First-principles data

According to r2SCAN+rVV10, Rb2K2PdH4 (I4/mmm) has a density of 2.92 g cm⁻³, a signed distance to the hull of all other phases (positive above) of 5 meV/atom and a cohesion energy of 2.21 eV/atom. According to r2SCAN+U, F12K4Ni3 (#123) has a computed energy band gap of 1.5 eV.